Computed values

Sb4 Te3 (space group R-3m), P_{Sb} center (site 2 of 4), 1 in 32 by HSE → calculated E_LUMO − E_HOMO 0.032 eV
SnPtSe4 (space group P-3m1) by r²SCAN+D3(BJ) → calculated E_LUMO − E_HOMO 0.000 eV
Cu2HgSnSSe3 (space group Cm), Bi substituting for Se (site 1 of 2), 1 in 12 by HSE → calculated E_LUMO − E_HOMO 0.000 eV
GaAl2As2Sb (space group P1) by LDA → calculated E_LUMO − E_HOMO 0.038 eV
Pb1 Se2 Sn1 (space group P-1), As_{Se} center (next to 2 Pb and 4 Sn), 1 in 12 by r²SCAN → calculated E_LUMO − E_HOMO 0.000 eV
YPt2B (space group P3212), Al substituting for Pt, 1 in 18 by HSE → calculated E_LUMO − E_HOMO 0.000 eV
K2 Li2 O4 Rh1 (space group C2/m), Na_{Li} center, 25% Na by PBE0 → calculated E_LUMO − E_HOMO 2.435 eV, net spin magnetisation per cell 2 μB, largest single-site spin moment (m_max) 0.611 μB
Cd1 Mg1 O4 Zn2 (space group I-4), P_{O} center, 1 in 16 by HSE → calculated E_LUMO − E_HOMO 0.000 eV
Pb8 S5 Se3 (space group Pmm2), Se_{i} (q = 0) center, 32-atom cell by GGA-PBEsol → calculated E_LUMO − E_HOMO 0.117 eV, calculated largest gap near E_F 0.324 eV
Cd5HgS2Te4 (space group P3m1) by PBEsol+D3(BJ) → calculated E_LUMO − E_HOMO 0.034 eV
MoO3-II (space group P21/m), P substituting for Mo, 1 in 8 by LDA → calculated E_LUMO − E_HOMO 0.316 eV
As1 In2 Sb1 (space group P1) by MN12-SX → calculated E_LUMO − E_HOMO 0.132 eV